Relaxed structures from a DFT study of one Zr atom on free-standing monolayer 1H-MoSe2 with O in place of one Se of the upper face

They can include metastable forms and reference structures, such as a clean host or a free molecule. Learned potentials proposed many of the starting structures, and made any amorphous part.

A slab (Mo27OSe53Zr), relaxed in r2SCAN+rVV10:
82
Lattice="14.8664 8.5831 0 -14.8664 8.5831 0 0 0 17" pbc="T T F"
Se 0.018 0.088 5.787
Se -11.553 8.643 6.04
Se 11.568 8.621 6.047
Se -1.721 14.247 5.955
Se 1.66 14.307 6.021
Se -4.969 2.887 6.105
Se -1.668 2.88 6.057
Se 1.665 2.892 6.053
Se 4.967 2.883 6.111
Se -6.621 5.743 6.124
Se -3.316 5.742 6.116
Se 3.306 5.749 6.117
Se 9.89 5.738 6.088
Se -0.006 5.759 6.093
Se 6.603 5.753 6.124
Se -8.272 8.61 6.12
Se -4.965 8.6 6.131
Se -1.655 8.612 6.118
Se 1.653 8.612 6.123
Se 4.947 8.621 6.136
Se 8.256 8.612 6.117
Se -6.611 11.463 6.12
Se -3.303 11.45 6.113
Se 6.587 11.467 6.13
Se 4.948 14.307 6.086
Se 0.056 11.49 6.153
Se 3.242 11.505 6.173
Mo -0.07 15.363 7.439
Mo -1.551 0.913 7.635
Mo 1.576 0.924 7.624
Mo -0.006 3.817 7.713
Mo -11.609 6.743 7.672
Mo 11.597 6.704 7.686
Mo 9.941 9.559 7.75
Mo -1.633 12.435 7.744
Mo -6.615 3.834 7.778
Mo -3.298 3.812 7.753
Mo 3.294 3.819 7.753
Mo 6.608 3.841 7.779
Mo -8.291 6.698 7.766
Mo -4.966 6.688 7.784
Mo -1.656 6.69 7.767
Mo 1.645 6.69 7.769
Mo 4.951 6.7 7.784
Mo 8.271 6.703 7.77
Mo -9.936 9.56 7.763
Mo -6.62 9.56 7.784
Mo -3.307 9.557 7.781
Mo -0.001 9.554 7.778
Mo 3.288 9.565 7.793
Mo 6.612 9.564 7.788
Mo -4.949 12.426 7.764
Mo 4.932 12.429 7.787
Mo 1.631 12.541 7.851
O 0.024 17.089 8.674
Se 1.603 2.794 9.348
Se 11.675 8.597 9.347
Se -1.511 14.423 9.32
Se -1.609 2.782 9.355
Se -4.94 2.869 9.42
Se 4.942 2.884 9.422
Se -6.639 5.743 9.434
Se -3.299 5.715 9.424
Se -0.007 5.704 9.406
Se 3.289 5.72 9.426
Se 6.617 5.754 9.435
Se 9.969 5.77 9.395
Se -11.662 8.616 9.418
Se -8.286 8.601 9.428
Se -4.962 8.601 9.438
Se -1.655 8.597 9.435
Se 1.64 8.595 9.443
Se 4.954 8.611 9.446
Se 8.295 8.611 9.426
Se -6.599 11.477 9.434
Se -3.284 11.488 9.417
Se -0.023 11.481 9.434
Se 3.291 11.491 9.449
Se 6.597 11.475 9.443
Se 4.845 14.361 9.393
Zr 1.178 15.504 9.799
Se 1.546 13.586 11.213

A slab (Mo27OSe53Zr), relaxed in r2SCAN+rVV10:
82
Lattice="14.8664 8.5831 0 -14.8664 8.5831 0 0 0 17" pbc="T T F"
Se -0.072 0.153 6.389
Se -1.711 2.951 6.587
Se 11.486 8.581 6.588
Se -1.67 14.246 6.639
Se -4.999 2.886 6.662
Se 1.674 2.885 6.654
Se -6.633 5.744 6.738
Se 3.298 5.708 6.712
Se 6.597 5.69 6.716
Se -3.337 5.773 6.688
Se -0.014 5.761 6.67
Se -4.976 8.612 6.749
Se -1.669 8.618 6.731
Se 1.633 8.591 6.722
Se 4.948 8.562 6.707
Se 8.227 8.565 6.681
Se -9.928 11.416 6.738
Se -6.614 11.43 6.75
Se 6.587 11.441 6.727
Se -4.97 14.282 6.696
Se -11.629 8.5 6.84
Se -8.301 8.575 6.776
Se 3.296 11.448 6.771
Se -3.275 11.459 6.767
Se 0.026 11.464 6.779
Se 4.949 14.288 6.783
Se 1.642 14.335 6.889
Mo -1.697 1 8.161
Mo -0.152 15.565 8.151
Mo 1.419 0.976 8.278
Mo -3.331 3.836 8.308
Mo -0.024 3.823 8.285
Mo 11.576 6.701 8.301
Mo 9.897 9.547 8.304
Mo 3.281 3.803 8.375
Mo -8.265 6.649 8.437
Mo -4.963 6.689 8.384
Mo -1.666 6.683 8.354
Mo 1.637 6.667 8.359
Mo 4.95 6.656 8.369
Mo 8.259 6.668 8.356
Mo -9.95 9.545 8.409
Mo -6.628 9.535 8.419
Mo -3.311 9.549 8.411
Mo -0.01 9.532 8.405
Mo 3.311 9.496 8.379
Mo 6.608 9.516 8.363
Mo -8.274 12.386 8.395
Mo -4.952 12.41 8.393
Mo -1.615 12.427 8.424
Mo 4.978 12.375 8.434
Mo 8.257 12.393 8.366
Mo 1.666 12.339 8.481
Mo 3.396 15.127 8.541
O -0.223 0.165 9.291
Se -1.67 2.827 9.911
Se 11.603 8.63 9.915
Se 1.555 2.837 9.985
Se -3.304 5.707 10.008
Se -0.023 5.692 9.989
Se 3.282 5.709 10.023
Se 6.612 5.722 10.03
Se 9.947 5.764 10.005
Se 1.647 8.548 10.038
Se 4.971 8.548 10.03
Se -1.663 8.561 10.049
Se 8.284 8.581 9.999
Se 6.647 11.399 10.047
Se 9.924 11.434 9.985
Se -1.536 14.487 9.991
Se 4.924 2.868 10.056
Se -6.578 5.702 10.053
Se -11.709 8.559 10.147
Se -8.294 8.586 10.076
Se -4.966 8.584 10.064
Se 3.355 11.33 10.073
Se -0.018 11.415 10.097
Se -6.611 11.458 10.058
Se -3.296 11.476 10.061
Se 5.069 14.231 10.168
Se 1.971 13.952 10.478
Zr 0.805 16.14 10.611

A slab (Mo27OSe53Zr), relaxed in r2SCAN+rVV10:
82
Lattice="14.8664 8.5831 0 -14.8664 8.5831 0 0 0 17" pbc="T T F"
Se -0.1 17.063 6.387
Se -11.516 8.612 6.632
Se 11.514 8.601 6.631
Se -1.705 14.232 6.577
Se 1.67 14.262 6.582
Se -4.935 2.875 6.719
Se -9.898 5.736 6.68
Se -6.603 5.738 6.73
Se 6.594 5.719 6.706
Se 9.871 5.705 6.654
Se -8.294 8.614 6.746
Se -4.98 8.569 6.732
Se -1.667 8.563 6.726
Se 1.649 8.579 6.718
Se 4.96 8.604 6.694
Se 8.256 8.6 6.694
Se -6.641 11.429 6.714
Se -3.339 11.408 6.675
Se -0.012 11.411 6.654
Se 3.317 11.442 6.67
Se 6.623 11.467 6.698
Se -1.562 2.878 6.822
Se 4.913 2.889 6.765
Se -3.29 5.713 6.753
Se 0.007 5.729 6.781
Se 3.29 5.73 6.763
Se 1.632 2.861 6.865
Mo -13.409 9.298 8.145
Mo 13.269 9.36 8.249
Mo -0.033 15.228 8.158
Mo 8.26 6.684 8.341
Mo -4.967 12.397 8.338
Mo -1.667 12.384 8.297
Mo 1.635 12.401 8.296
Mo 4.948 12.416 8.341
Mo -3.311 15.248 8.269
Mo 3.263 15.271 8.288
Mo -6.604 3.822 8.374
Mo -3.306 3.81 8.384
Mo 6.605 3.826 8.387
Mo -8.28 6.688 8.374
Mo -4.956 6.675 8.401
Mo -1.645 6.694 8.423
Mo 1.645 6.72 8.426
Mo 4.975 6.719 8.366
Mo -6.626 9.539 8.393
Mo -3.321 9.539 8.369
Mo 9.92 9.532 8.354
Mo -9.956 9.563 8.408
Mo -0.009 9.552 8.357
Mo 3.305 9.563 8.352
Mo 6.612 9.559 8.353
Mo 3.334 3.872 8.472
Mo 0.071 3.953 8.541
O -0.054 16.943 9.275
Se -1.628 14.329 9.902
Se 1.577 14.341 9.905
Se -6.629 5.725 10.038
Se 6.628 5.752 10.022
Se 11.616 8.527 9.966
Se -11.773 8.608 9.963
Se -8.295 8.585 10.046
Se -4.963 8.59 10.046
Se -1.663 8.631 10.039
Se 4.966 8.631 10.016
Se 8.267 8.588 10.005
Se 1.656 8.655 10.037
Se 9.909 11.43 10.031
Se -6.594 11.461 10.031
Se -3.303 11.469 9.994
Se -0.012 11.478 9.975
Se 3.28 11.484 9.987
Se 6.593 11.464 10.013
Se -4.933 14.316 9.971
Se 4.892 14.331 9.989
Se -3.306 5.706 10.064
Se 3.366 5.842 10.062
Se -9.881 11.455 10.079
Se -1.587 2.744 10.164
Se -0.012 5.863 10.155
Se 1.807 3.328 10.481
Zr 0.474 1.242 10.613

A slab (Mo27OSe53Zr, net moment 2 μB), relaxed in r2SCAN+rVV10:
82
Lattice="14.8664 8.5831 0 -14.8664 8.5831 0 0 0 17" pbc="T T F"
Zr 13.097 9.593 5.934
Se 0.117 17.081 7.281
Se -1.676 2.99 7.554
Se -4.989 2.879 7.7
Se 1.685 2.857 7.653
Se -9.907 5.718 7.721
Se -6.618 5.733 7.744
Se -3.323 5.748 7.726
Se 3.309 5.727 7.736
Se 6.604 5.724 7.744
Se 0.013 5.75 7.711
Se -11.542 8.595 7.679
Se -8.258 8.586 7.741
Se -1.656 8.587 7.744
Se 1.653 8.588 7.748
Se 8.23 8.587 7.726
Se 11.508 8.565 7.669
Se -9.894 11.447 7.725
Se -6.61 11.437 7.747
Se -3.304 11.437 7.739
Se 0.001 11.427 7.73
Se 3.298 11.441 7.743
Se 6.59 11.445 7.745
Se -4.97 14.279 7.711
Se -1.631 14.278 7.664
Se 1.653 14.274 7.678
Se -4.961 8.589 7.755
Se 4.944 8.584 7.753
Mo -1.536 0.887 9.201
Mo 1.564 0.908 9.251
Mo 0.034 3.794 9.321
Mo -3.273 15.236 9.325
Mo 3.279 15.268 9.338
Mo 0.005 15.356 9.251
Mo -6.615 3.818 9.391
Mo -3.329 3.807 9.351
Mo 3.3 3.793 9.364
Mo 6.608 3.814 9.4
Mo -8.275 6.681 9.397
Mo -4.961 6.677 9.405
Mo -1.653 6.665 9.383
Mo 1.651 6.672 9.394
Mo 4.952 6.673 9.405
Mo 8.272 6.681 9.385
Mo -9.928 9.541 9.378
Mo -6.616 9.538 9.41
Mo -3.302 9.54 9.408
Mo -0.003 9.535 9.404
Mo 3.297 9.543 9.411
Mo 6.601 9.537 9.404
Mo 9.899 9.565 9.357
Mo -4.953 12.399 9.394
Mo -1.636 12.411 9.373
Mo 1.635 12.409 9.381
Mo 4.941 12.408 9.398
O 0 0.008 10.211
Se -1.612 2.749 10.915
Se 11.674 8.603 10.926
Se 1.611 2.767 10.974
Se -4.944 2.854 11.034
Se 4.936 2.854 11.043
Se -9.957 5.748 11.037
Se -3.295 5.689 11.039
Se -0.002 5.67 11.022
Se 3.291 5.689 11.046
Se 9.952 5.745 11.027
Se -11.671 8.596 10.982
Se 8.286 8.59 11.043
Se -0.005 11.462 11.048
Se -1.59 14.388 10.982
Se 1.586 14.391 10.987
Se -6.621 5.722 11.056
Se 6.62 5.727 11.053
Se -8.293 8.587 11.056
Se -4.958 8.584 11.066
Se -1.652 8.566 11.057
Se 1.646 8.574 11.063
Se 4.952 8.582 11.066
Se -6.605 11.452 11.062
Se -3.285 11.469 11.05
Se 3.282 11.47 11.057
Se 6.598 11.453 11.055

A slab (Mo27OSe53Zr), relaxed in r2SCAN+rVV10:
82
Lattice="14.8664 8.5831 0 -14.8664 8.5831 0 0 0 17" pbc="T T F"
Zr -0.001 3.844 5.954
Se -0.001 17.089 7.43
Se -1.72 2.774 7.598
Se 1.718 2.774 7.598
Se -0.001 5.85 7.573
Se -6.621 5.703 7.726
Se -3.325 5.715 7.683
Se 3.323 5.715 7.683
Se 6.618 5.703 7.726
Se -11.565 8.545 7.666
Se 11.563 8.545 7.666
Se -8.266 8.561 7.722
Se -4.965 8.57 7.734
Se -1.67 8.595 7.718
Se 1.667 8.595 7.718
Se 4.963 8.57 7.734
Se 8.263 8.561 7.722
Se -9.884 11.423 7.699
Se -6.602 11.42 7.731
Se -3.306 11.427 7.73
Se -0.001 11.419 7.718
Se 3.304 11.427 7.73
Se 6.599 11.42 7.731
Se 9.882 11.423 7.699
Se -4.961 14.273 7.711
Se -1.647 14.257 7.676
Se 1.645 14.257 7.676
Se 4.959 14.273 7.711
Mo -0.001 3.807 9.239
Mo -13.339 9.395 9.25
Mo 13.337 9.395 9.25
Mo -3.309 3.797 9.325
Mo 3.306 3.797 9.325
Mo -1.673 6.658 9.348
Mo 1.671 6.658 9.348
Mo -3.285 15.237 9.338
Mo 3.282 15.237 9.338
Mo -0.001 15.323 9.26
Mo -8.276 6.656 9.381
Mo -4.958 6.65 9.375
Mo 4.956 6.65 9.375
Mo 8.274 6.656 9.381
Mo -9.945 9.516 9.352
Mo -6.621 9.516 9.39
Mo -3.31 9.526 9.391
Mo -0.001 9.518 9.377
Mo 3.308 9.526 9.391
Mo 6.619 9.516 9.39
Mo 9.943 9.516 9.352
Mo -8.257 12.374 9.38
Mo -4.952 12.382 9.387
Mo -1.64 12.386 9.374
Mo 1.638 12.386 9.374
Mo 4.949 12.382 9.387
Mo 8.255 12.374 9.38
O -0.001 17.102 10.287
Se -1.585 2.756 10.898
Se 1.582 2.756 10.898
Se -0.001 5.649 10.954
Se -6.613 5.702 11.036
Se -3.292 5.67 11.012
Se 3.29 5.67 11.012
Se 6.611 5.702 11.036
Se -1.653 8.546 11.031
Se 1.65 8.546 11.031
Se -11.675 8.569 10.977
Se -8.303 8.569 11.032
Se -4.963 8.555 11.042
Se 4.961 8.555 11.042
Se 8.301 8.569 11.032
Se 11.673 8.569 10.977
Se -9.947 11.419 11.011
Se -6.611 11.426 11.046
Se -3.292 11.441 11.045
Se -0.001 11.429 11.038
Se 3.289 11.441 11.045
Se 6.609 11.426 11.046
Se 9.945 11.419 11.011
Se -4.923 14.302 11.028
Se 4.92 14.302 11.028
Se -1.596 14.354 10.987
Se 1.594 14.354 10.987

A slab (Mo27OSe53Zr), relaxed in r2SCAN+rVV10:
82
Lattice="14.8664 8.5831 0 -14.8664 8.5831 0 0 0 17" pbc="T T F"
Se -1.6 3.042 6.586
Se -9.886 5.711 6.63
Se -6.582 5.731 6.633
Se -3.297 5.802 6.645
Se 8.198 8.543 6.646
Se 11.436 8.454 6.587
Se 6.616 11.423 6.633
Se -4.924 2.847 6.667
Se 1.642 2.814 6.75
Se 4.941 2.867 6.708
Se 0.022 5.735 6.728
Se 3.288 5.678 6.727
Se 6.589 5.704 6.699
Se 4.924 8.544 6.675
Se -11.556 8.591 6.654
Se -8.239 8.599 6.655
Se -4.935 8.637 6.674
Se -1.642 8.614 6.698
Se 1.64 8.572 6.697
Se 3.304 11.424 6.655
Se -6.601 11.466 6.697
Se -3.271 11.485 6.726
Se -0.009 11.459 6.707
Se -4.952 14.285 6.728
Se -1.613 14.342 6.749
Se 1.652 14.301 6.653
Se -0.173 0.104 6.81
Mo -2.131 1.235 8.175
Mo -6.607 3.818 8.283
Mo -3.25 3.924 8.303
Mo -11.53 6.661 8.295
Mo -8.236 6.673 8.292
Mo -4.958 6.716 8.311
Mo 9.848 9.442 8.304
Mo -9.89 9.519 8.33
Mo 3.299 9.529 8.333
Mo 6.575 9.524 8.312
Mo -6.6 9.55 8.333
Mo 1.682 12.393 8.33
Mo 4.973 12.385 8.292
Mo 0.012 3.836 8.39
Mo 3.292 3.775 8.398
Mo -1.657 6.71 8.354
Mo 1.658 6.68 8.379
Mo 4.943 6.654 8.362
Mo 8.231 6.669 8.355
Mo -13.167 9.447 8.359
Mo 0.008 9.55 8.362
Mo -3.288 9.565 8.361
Mo -8.263 12.39 8.363
Mo -4.953 12.396 8.379
Mo -1.619 12.433 8.396
Mo -3.312 15.242 8.39
Mo 0.104 15.267 8.358
O -14.326 8.274 9.646
Se -4.945 2.859 9.901
Se -9.877 5.706 9.946
Se -6.599 5.713 9.95
Se 3.301 5.702 10.037
Se 6.594 5.711 10.022
Se 9.879 5.708 10.031
Se -3.336 5.79 9.994
Se -0.001 5.763 10.031
Se -11.488 8.53 9.994
Se -8.236 8.558 9.975
Se -4.958 8.602 9.993
Se -1.645 8.606 10.021
Se 1.664 8.6 10.019
Se 4.942 8.582 9.994
Se 8.189 8.583 9.995
Se -9.897 11.407 10.019
Se -6.612 11.431 10.019
Se 3.34 11.442 9.975
Se 6.623 11.447 9.951
Se -3.284 11.462 10.036
Se 0.043 11.455 10.018
Se 1.738 14.272 9.993
Se 1.624 2.759 10.057
Se -1.69 3.044 10.107
Se 11.393 8.53 10.107
Se -1.574 14.384 10.056
Zr -0.96 0.561 10.414

A slab (Mo27OSe53Zr, net moment 2 μB), relaxed in r2SCAN+rVV10:
82
Lattice="14.8664 8.5831 0 -14.8664 8.5831 0 0 0 17" pbc="T T F"
Se -14.603 8.466 6.632
Se -11.3 8.465 6.74
Se -3.289 5.942 6.818
Se 8.043 8.433 6.838
Se 1.767 14.215 6.82
Se 1.627 2.767 6.944
Se -1.654 2.991 6.946
Se 6.528 5.64 6.926
Se -6.538 5.697 6.907
Se 3.256 5.66 6.933
Se 0.001 5.831 6.864
Se 4.893 8.512 6.927
Se -8.151 8.56 6.882
Se 1.651 8.602 6.903
Se 11.398 8.565 6.93
Se -4.924 8.666 6.907
Se -1.628 8.678 6.908
Se -9.927 11.403 6.909
Se 3.356 11.396 6.877
Se 6.65 11.374 6.915
Se -6.606 11.464 6.913
Se -3.285 11.512 6.917
Se 0.022 11.477 6.888
Se 5.084 14.216 6.855
Se -1.613 14.355 6.875
Se 9.885 5.732 6.952
Se 9.955 11.393 6.997
Mo -12.903 9.251 8.426
Mo 0.165 15.229 8.449
Mo -11.427 6.608 8.477
Mo -8.182 6.649 8.542
Mo -9.826 9.458 8.53
Mo 5.005 12.337 8.546
Mo 1.724 12.373 8.526
Mo 3.264 3.726 8.569
Mo 0.013 4.032 8.574
Mo -3.302 4.269 8.596
Mo 4.895 6.605 8.593
Mo 8.139 6.615 8.599
Mo 1.626 6.709 8.575
Mo -4.93 6.763 8.57
Mo -1.639 6.782 8.577
Mo 9.523 9.237 8.609
Mo 3.289 9.526 8.569
Mo 6.541 9.46 8.591
Mo -6.573 9.567 8.567
Mo -3.274 9.613 8.574
Mo 0.026 9.593 8.562
Mo 11.718 10.381 8.625
Mo -8.29 12.34 8.582
Mo -4.961 12.411 8.582
Mo 8.257 12.385 8.581
Mo -1.603 12.468 8.552
Mo -3.266 15.247 8.58
Zr -0.609 1.126 8.742
O 0.5 16.865 9.612
Se 1.565 2.636 10.132
Se 1.755 14.288 10.149
Se 3.237 5.641 10.232
Se -6.568 5.722 10.221
Se 9.902 5.722 10.224
Se -11.408 8.444 10.215
Se 4.873 8.526 10.244
Se -8.193 8.552 10.212
Se 1.646 8.615 10.235
Se -4.934 8.669 10.234
Se -1.619 8.689 10.235
Se -9.944 11.356 10.217
Se -6.607 11.448 10.244
Se 3.336 11.435 10.217
Se 6.617 11.404 10.232
Se 9.929 11.41 10.211
Se -3.258 11.523 10.226
Se 0.045 11.505 10.205
Se 5.029 14.252 10.183
Se -1.515 14.412 10.182
Se -1.692 3.115 10.299
Se 6.522 5.624 10.261
Se 0.005 5.833 10.286
Se -3.306 5.977 10.339
Se 11.434 8.534 10.293
Se 8.028 8.432 10.368

A slab (Mo27OSe53Zr, net moment 2 μB), relaxed in r2SCAN+rVV10:
82
Lattice="14.8664 8.5831 0 -14.8664 8.5831 0 0 0 17" pbc="T T F"
Se -0.003 16.924 5.293
Zr 0 1.052 7.263
Se -1.67 2.875 8.294
Se 1.669 2.875 8.294
Se -11.622 8.549 8.324
Se 11.619 8.549 8.324
Se -6.621 5.73 8.384
Se -3.319 5.743 8.372
Se -0.001 5.743 8.361
Se 3.317 5.743 8.372
Se 6.619 5.73 8.384
Se -8.286 8.586 8.382
Se -4.965 8.597 8.393
Se -1.656 8.598 8.391
Se 1.655 8.598 8.391
Se 4.963 8.597 8.393
Se 8.284 8.585 8.382
Se -9.894 11.441 8.363
Se -6.601 11.445 8.387
Se 6.599 11.445 8.387
Se 9.892 11.441 8.363
Se -3.291 11.459 8.395
Se -0.001 11.456 8.396
Se 3.289 11.459 8.395
Se -4.938 14.301 8.383
Se -1.615 14.336 8.365
Se 1.614 14.336 8.364
Se 4.936 14.301 8.383
O -0.001 17.077 8.918
Mo -1.559 0.903 9.97
Mo 1.556 0.903 9.971
Mo -6.607 3.815 10.034
Mo -3.309 3.803 10
Mo -0.001 3.803 9.987
Mo 3.308 3.804 10
Mo 6.605 3.815 10.034
Mo -8.281 6.677 10.038
Mo -4.963 6.679 10.04
Mo -1.654 6.672 10.03
Mo 1.652 6.672 10.03
Mo 4.961 6.679 10.04
Mo 8.279 6.677 10.039
Mo -9.971 9.538 10.015
Mo -6.629 9.54 10.044
Mo 6.627 9.54 10.045
Mo 9.969 9.538 10.015
Mo -4.95 12.403 10.047
Mo -1.637 12.428 10.048
Mo 1.635 12.428 10.048
Mo 4.948 12.403 10.047
Mo -3.27 15.265 10.027
Mo 3.268 15.264 10.027
Mo -0.001 15.352 10.012
Mo -3.307 9.547 10.051
Mo -0.001 9.543 10.051
Mo 3.305 9.547 10.052
Se -1.612 2.783 11.633
Se 1.611 2.784 11.633
Se -4.93 2.855 11.674
Se 4.928 2.855 11.675
Se -6.618 5.725 11.695
Se -3.302 5.696 11.68
Se -0.001 5.69 11.669
Se 3.3 5.696 11.68
Se 6.616 5.725 11.695
Se -11.686 8.59 11.666
Se -8.313 8.593 11.685
Se -4.97 8.587 11.701
Se -1.655 8.576 11.701
Se 1.653 8.576 11.701
Se 4.968 8.587 11.701
Se 8.311 8.593 11.685
Se 11.684 8.59 11.666
Se -6.615 11.448 11.701
Se 6.613 11.448 11.7
Se -3.291 11.465 11.706
Se -0.001 11.46 11.707
Se 3.29 11.465 11.706
Se -4.929 14.318 11.694
Se 4.928 14.318 11.694
Se -1.596 14.382 11.698
Se 1.594 14.382 11.698

A slab (Mo27OSe53Zr), relaxed in r2SCAN+rVV10:
82
Lattice="14.8664 8.5831 0 -14.8664 8.5831 0 0 0 17" pbc="T T F"
Se 0.003 16.463 5.5
Zr -0.006 0.679 7.428
Se -1.641 2.79 8.147
Se 1.635 2.789 8.145
Se -11.646 8.57 8.138
Se 11.642 8.57 8.139
Se -6.617 5.73 8.163
Se -3.306 5.71 8.164
Se -0.003 5.71 8.157
Se 3.301 5.71 8.164
Se 6.612 5.73 8.163
Se 9.93 5.733 8.165
Se -8.287 8.591 8.163
Se -4.955 8.594 8.165
Se -1.652 8.592 8.166
Se 1.647 8.592 8.166
Se 4.95 8.594 8.166
Se 8.283 8.591 8.163
Se -9.908 11.439 8.153
Se 9.903 11.44 8.154
Se -6.602 11.451 8.163
Se -3.282 11.479 8.169
Se -0.003 11.478 8.167
Se 3.277 11.479 8.169
Se 6.597 11.451 8.163
Se 4.932 14.315 8.165
Se -1.602 14.397 8.157
Se 1.597 14.396 8.157
Mo -6.608 3.815 9.817
Mo -3.305 3.779 9.81
Mo -0.002 3.786 9.809
Mo 3.3 3.779 9.809
Mo 6.603 3.815 9.816
Mo -11.595 6.705 9.819
Mo -8.276 6.683 9.819
Mo -4.955 6.676 9.816
Mo -1.651 6.665 9.815
Mo 1.646 6.665 9.815
Mo 4.951 6.675 9.816
Mo 8.272 6.683 9.819
Mo 11.59 6.705 9.819
Mo -13.316 9.4 9.842
Mo 13.311 9.4 9.845
Mo -9.958 9.541 9.814
Mo -6.619 9.543 9.817
Mo 6.614 9.543 9.817
Mo 9.953 9.541 9.815
Mo -3.3 9.556 9.821
Mo -0.003 9.553 9.822
Mo 3.294 9.556 9.821
Mo -4.949 12.412 9.821
Mo 4.944 12.412 9.821
Mo -1.63 12.454 9.828
Mo 1.625 12.454 9.828
Mo -0.002 15.504 9.77
O -0.002 0.017 10.907
Se -1.612 2.8 11.472
Se 1.607 2.799 11.47
Se -4.945 2.859 11.473
Se 4.939 2.859 11.471
Se -9.935 5.735 11.475
Se -6.614 5.728 11.472
Se -3.301 5.696 11.466
Se -0.002 5.695 11.466
Se 3.296 5.695 11.465
Se 6.609 5.728 11.472
Se 9.93 5.735 11.475
Se -11.617 8.582 11.498
Se -8.286 8.595 11.469
Se -4.957 8.59 11.471
Se -1.653 8.584 11.473
Se 1.648 8.584 11.473
Se 4.952 8.59 11.471
Se 8.281 8.594 11.469
Se 11.611 8.582 11.5
Se 6.602 11.45 11.475
Se -6.608 11.45 11.474
Se -3.286 11.476 11.477
Se -0.003 11.475 11.481
Se 3.28 11.476 11.477
Se -1.582 14.408 11.466
Se 1.577 14.408 11.465

A slab (Mo27OSe53Zr), relaxed in r2SCAN+rVV10:
82
Lattice="14.8664 8.5831 0 -14.8664 8.5831 0 0 0 17" pbc="T T F"
Se -0.603 0.358 5.5
Zr 0.587 16.823 7.429
Se 1.599 2.796 8.14
Se -11.633 8.606 8.146
Se -1.623 14.382 8.139
Se 1.596 14.352 8.148
Se -4.927 2.843 8.168
Se -1.6 2.768 8.158
Se 4.953 2.868 8.155
Se -9.922 5.727 8.158
Se -6.602 5.715 8.167
Se -3.286 5.683 8.17
Se -0.002 5.697 8.166
Se 3.297 5.695 8.164
Se 6.616 5.725 8.164
Se 9.93 5.735 8.166
Se -8.271 8.588 8.165
Se -4.948 8.574 8.166
Se -1.65 8.572 8.164
Se 1.654 8.572 8.164
Se 4.966 8.579 8.167
Se 8.3 8.586 8.17
Se 11.667 8.582 8.158
Se -6.598 11.446 8.164
Se -0.007 11.441 8.155
Se 3.292 11.45 8.165
Se 6.615 11.441 8.167
Se -3.285 11.462 8.164
Mo 1.484 0.935 9.844
Mo -6.594 3.806 9.823
Mo -3.268 3.765 9.829
Mo 0.01 3.774 9.82
Mo 3.284 3.773 9.816
Mo -11.588 6.69 9.81
Mo -8.271 6.677 9.816
Mo -4.943 6.66 9.822
Mo -1.645 6.66 9.822
Mo 1.65 6.658 9.82
Mo 4.955 6.664 9.818
Mo 8.275 6.676 9.822
Mo 13.426 9.412 9.771
Mo -6.61 9.534 9.817
Mo -3.295 9.541 9.818
Mo 0.001 9.537 9.817
Mo 3.304 9.538 9.818
Mo 6.626 9.532 9.822
Mo 9.971 9.529 9.829
Mo -9.944 9.553 9.811
Mo -8.26 12.395 9.817
Mo -4.942 12.406 9.819
Mo -1.627 12.434 9.815
Mo 1.621 12.416 9.811
Mo 4.947 12.406 9.816
Mo -3.265 15.269 9.82
Mo -0.071 15.412 9.845
O -14.852 8.574 10.908
Se -1.599 2.746 11.467
Se -4.93 2.845 11.482
Se 1.624 2.816 11.5
Se -9.935 5.735 11.467
Se -6.608 5.72 11.474
Se -3.287 5.687 11.478
Se 0 5.696 11.476
Se 3.3 5.694 11.47
Se 6.613 5.72 11.476
Se 9.932 5.733 11.476
Se -11.637 8.577 11.472
Se -8.286 8.592 11.466
Se -4.951 8.578 11.472
Se -1.649 8.577 11.476
Se 1.654 8.575 11.473
Se 4.961 8.579 11.472
Se 8.296 8.584 11.478
Se 11.687 8.593 11.467
Se -9.92 11.432 11.473
Se -6.601 11.444 11.473
Se 6.608 11.444 11.474
Se -3.282 11.459 11.47
Se 0.004 11.456 11.473
Se 3.282 11.461 11.467
Se -1.628 14.349 11.5
Se 1.619 14.372 11.472

A slab (Mo27OSe53Zr), relaxed in r2SCAN+rVV10:
82
Lattice="14.8664 8.5831 0 -14.8664 8.5831 0 0 0 17" pbc="T T F"
Se -0.018 0.082 5.787
Se -11.568 8.614 6.047
Se 11.553 8.636 6.04
Se 1.72 14.241 5.955
Se -1.66 14.3 6.02
Se -4.967 2.877 6.111
Se -1.665 2.886 6.053
Se 1.668 2.874 6.057
Se 4.969 2.88 6.105
Se -9.89 5.732 6.088
Se -6.603 5.746 6.124
Se -3.307 5.742 6.116
Se 3.316 5.736 6.116
Se 6.62 5.736 6.124
Se 0.005 5.752 6.092
Se -8.257 8.605 6.117
Se -4.947 8.614 6.136
Se -1.653 8.605 6.122
Se 1.655 8.605 6.118
Se 4.965 8.593 6.131
Se 8.272 8.603 6.12
Se 3.303 11.443 6.113
Se -6.588 11.461 6.13
Se 6.61 11.457 6.12
Se -4.949 14.301 6.086
Se -3.243 11.498 6.173
Se -0.056 11.484 6.152
Mo 0.068 15.357 7.439
Mo -1.576 0.918 7.624
Mo 1.551 0.906 7.635
Mo 0.006 3.811 7.713
Mo -11.597 6.698 7.686
Mo 11.61 6.735 7.672
Mo -9.941 9.552 7.75
Mo 1.632 12.428 7.744
Mo -6.608 3.835 7.779
Mo -3.294 3.812 7.752
Mo 3.298 3.806 7.753
Mo 6.614 3.827 7.778
Mo -8.271 6.696 7.77
Mo -4.951 6.693 7.784
Mo -1.645 6.683 7.769
Mo 1.656 6.684 7.767
Mo 4.966 6.681 7.784
Mo 8.291 6.691 7.766
Mo 0.001 9.547 7.777
Mo -6.612 9.557 7.788
Mo -3.289 9.558 7.793
Mo 3.306 9.551 7.781
Mo 6.619 9.553 7.784
Mo 9.936 9.554 7.763
Mo -4.933 12.422 7.787
Mo 4.948 12.419 7.764
Mo -1.632 12.534 7.851
O -0.024 17.083 8.674
Se -1.603 2.787 9.348
Se -11.676 8.591 9.347
Se 1.509 14.416 9.32
Se 1.609 2.775 9.355
Se -4.942 2.878 9.422
Se 4.94 2.863 9.42
Se -6.618 5.747 9.435
Se -3.289 5.713 9.425
Se 0.007 5.697 9.406
Se 3.298 5.709 9.424
Se 6.639 5.736 9.435
Se -9.969 5.763 9.395
Se -8.296 8.604 9.426
Se -4.954 8.604 9.445
Se -1.641 8.588 9.442
Se 1.655 8.59 9.435
Se 4.962 8.595 9.438
Se 8.286 8.594 9.428
Se 11.661 8.61 9.419
Se -6.597 11.469 9.443
Se -3.291 11.484 9.449
Se 0.022 11.474 9.433
Se 3.283 11.482 9.417
Se 6.598 11.47 9.433
Se -4.845 14.354 9.393
Zr -1.178 15.498 9.799
Se -1.547 13.581 11.213
